amorphous SiO2 with 4.1 OH per nm², reaction O-H* + Mo(cht)(CO)3 → O-Mo(CO)3(cht·H)* (Mo(cht)(CO)3 = tricarbonyl(cycloheptatriene)molybdenum), 1.45 nm² cell; r2SCAN+rVV10 (remark: one patch of a glass that a learned potential made; the slab has a lower form); d_TS(H–C) of the bond formed in the reaction 1.40 angstrom; d_TS(Mo–O) of the bond formed in the reaction 3.32 angstrom; O–H separation at the saddle point for the bond that breaks 1.39 angstrom; lower bound on the saddle-point imaginary frequency 1255 1/cm; zero-point energy of the transition state less that of the separated reactants -0.11 eV